First-principles data

compound; space group; system; functional; result
(1 1 0)-oriented IrNi5Zn4 surface; P4/mmm, tetragonal; film thickness 5.6 Å; r2SCAN meta-GGA; "mean distance to the closest neighbouring atom 2.453 Å; vertical distance between the film's topmost and bottommost nuclei 3.938 Å; minimum interatomic distance 2.391 Å"
ZrSnS3Se; Cm, monoclinic; nanosheet, 1-layer; HSE06+D3; "mean distance to the closest neighbouring atom 2.570 Å; vertical height h between the lowest and highest atoms 3.067 Å; a-axis lattice constant 3.683 Å; b-axis length 6.480 Å"
(11-20)-oriented V2IrC surface; R3m, rhombohedral; film thickness 7.1 Å; r2SCAN meta-GGA; "mean distance to the closest neighbouring atom 2.095 Å; vertical distance between the film's topmost and bottommost nuclei 5.859 Å; minimum interatomic distance 1.958 Å"
Pt2SSe2Te; P2_1, monoclinic; nanosheet, 1-layer; r2SCAN+rVV10; "mean distance to the closest neighbouring atom 2.378 Å; vertical height h between the lowest and highest atoms 1.829 Å; a-axis lattice constant 5.647 Å; b-axis length 5.845 Å"
Y4AsTe3; I4/mmm; (100) surface, 12.0 Å film; r2SCAN meta-GGA; "mean distance to the closest neighbouring atom 2.942 Å; vertical distance between the film's topmost and bottommost nuclei 9.983 Å; minimum interatomic distance 2.792 Å"
IrPdSi2; Pmc21; (010) surface, 18.2 Å film; r2SCAN meta-GGA; "mean distance to the closest neighbouring atom 2.404 Å; vertical distance between the film's topmost and bottommost nuclei 17.17 Å; minimum interatomic distance 2.372 Å"
(1 0 0)-oriented InAl2As3 surface; Cmc2_1, orthorhombic; film thickness 12.3 Å; HSE06 hybrid DFT; "mean distance to the closest neighbouring atom 2.465 Å; vertical distance between the film's topmost and bottommost nuclei 10.89 Å; minimum interatomic distance 2.398 Å"
(1 1 0)-oriented Mg3Y2Sc surface; P4/mmm, tetragonal; film thickness 10.4 Å; r2SCAN meta-GGA; "mean distance to the closest neighbouring atom 3.165 Å; vertical distance between the film's topmost and bottommost nuclei 8.137 Å; minimum interatomic distance 3.039 Å"